Within rev-vdW-DF2, the band of the wag of CH2 bonded to two C (one mode per cell) at the reacting site after the step O-H* + O-Si(nPr)Cl2* → (O)2Si(nPr)Cl* + HCl (earlier: Si(nPr)Cl3 binds at O-H and loses Cl as HCl) on amorphous SiO2 slab bearing 4.1 OH per square nanometer of surface (cell area 1.5 nm²) (remark: such values missed their lab check in r2SCAN+rVV10; one small patch, and a learned potential made the glass; the product may have lower forms) is found to have a harmonic vibrational frequency of 1330 cm^-1.

The band of the Ru-O stretch of O bonded to Mo and Ru (mixed with the Mo-Cl stretch of Cl bonded to Mo; the higher in wavenumber of 2 such; one mode per cell) at the reacting site after the step MoO2Cl2 → MoO2Cl* + Cl* on clean Ru(0001) surface (cell area 1.0 nm²) was studied in r2SCAN+rVV10 (remark: such values missed their lab check in r2SCAN+rVV10; the product may have lower forms), where its harmonic vibrational frequency equals 433 cm^-1.